Computed values

O(2×2)/Ru(0001) surface with hcp-site O at 1/4 ML coverage, O atom (in O2; bonded to O, and to 2 Ru of the surface) of reacted O3 (split into O (on Ru) and O2 (on Ru)), adsorbate coverage of 0.99 per nm² by r2SCAN on r2SCAN+rVV10 geometries (remark: other products may be lower) → Bader atomic charge q(O) in the electronic ground state -0.42 e, net Bader charge of the core-ionized oxygen atom, core-hole charge included -0.35 e, core-hole-induced increase in the adsorbate's Bader electron count (overestimates CT) 0.85